Calculated properties

GaAl3P4 (P-43m), Mn on Al's site, an ordered alloy by DD-RSH-CAM (remark: this charge state isn't settled) -> minimum Mn–P interatomic distance in charge state +1 2.45 angstrom, Mn dopant offset from the lattice site at q = +1 0.02 angstrom, minimum Mn–P interatomic distance in charge state 0 2.46 angstrom, Mn dopant offset from the lattice site at q = 0 0.00 angstrom, minimum Mn–P interatomic distance in charge state -1 2.48 angstrom, Mn dopant offset from the lattice site at q = -1 0.00 angstrom